DFT results

Within DFT-PBEsol, the (010) surface of Sn2SiGe2 (C2/m) (3.8 Å film) is found to have a surface energy of 0.59 J/m2.

SnS(110) (I4/m, tetragonal) (11.8 Å thin film) was studied in DFT-HSE06, where its surface energy equals 0.06 J/m2.

RbAgC$_2$(110) (P4/mmm, tetragonal) (12.6 Å thin film) was studied in DFT-PBEsol, where its surface energy equals 0.14 J/m2.

Tl$_2$MnSnCl$_6$(11-20) (R-3, rhombohedral) (11.1 Å thin film) was studied in MACE-MPA-0 (machine-learned potential) (remark: not the ground state), where its surface energy equals 0.07 J/m2.

Nb$_2$V$_3$Mo$_2$(0001) (R-3m, rhombohedral) (18.7 Å thin film) was studied in SevenNet-0 (machine-learned potential), where its surface energy equals 3.01 J/m2.

Si$_2$C(100) (I-4m2, tetragonal) (6.5 Å thin film) was studied in MS0 (remark: doubtful: it includes the strain energy of another functional's geometry), where its surface energy equals 1.75 J/m2.

Within DFT-PBEsol, SrMnSi(100) (P4/nmm, tetragonal) (5.9 Å thin film) is found to have a surface energy of 1.16 J/m2.

LaIr$_2$GaGe(100) (P4/nmm, tetragonal) (6.3 Å thin film) was studied in PET-OMat-S (machine-learned potential), where its surface energy equals 1.26 J/m2.